Computed values

LuAgSn in P6<sub>3</sub>mc (cell and coordinates from the r²SCAN meta-GGA) was studied in PBEsol + Boltzmann transport with a constant relaxation time (remark: the same calculation in r2SCAN missed its lab check on Hall coefficients for a constant mean free path; the mean Hall coefficient's sign depends on the scattering that is assumed; so anisotropic that a polycrystal's value can lie far from the mean), where its ordinary R<sub>H</sub> at 295 K (H ∥ a, low-field limit, negative if electron-like) equals 8.64 ×10⁻¹⁰ m³/C, its ordinary part of the weak-field Hall coefficient at 295 K for H//c (R<sub>H</sub> < 0 if electron-like) equals 19.4 ×10⁻¹⁰ m³/C and its orientationally averaged weak-field ordinary Hall coefficient at 295 K equals 12.2 ×10⁻¹⁰ m³/C.